Simulation summary

Calculations on a Ta substitutional on Al (Ta_Al) in wurtzite AlN (charge -1, spin 3/2, about Cs symmetry, nucleus: N with 3 Al at 1.82 to 1.86 Å and 1 Ta at 2.08 Å, 2.08 Å from the atom with the most spin, mean of 2 alike) with DD-PBE0 on HSE06 geometries (remark: sensitive to the k-mesh) yield an isotropic ¹⁴N hyperfine coupling a of 2.26 MHz, an axial ¹⁴N hyperfine coupling b (A∥ = a + 2b) of -0.98 MHz and a net spin on the atom (in its Voronoi cell) of 0.145 electrons.
With DD-PBE0 on HSE06 geometries, we obtain for a Ca substitutional on Ga adjacent to a Cd substitutional on Ga (Ca_Ga–Cd_Ga) in alpha-GaN (charge -1, spin 1/2, about Cs symmetry, nucleus: N with 3 Ga at 1.90 to 1.91 Å and 1 Cd at 2.16 Å, 3.34 Å from the atom with the most spin, mean of 2 alike) an isotropic ¹⁴N hyperfine coupling a of 1.99 MHz, an axial ¹⁴N hyperfine coupling b (A∥ = a + 2b) of 2.36 MHz, a quadrupole coupling eQVzz/h of ¹⁴N of -0.66 MHz and a net spin on the atom (in its Voronoi cell) of 0.042 electrons.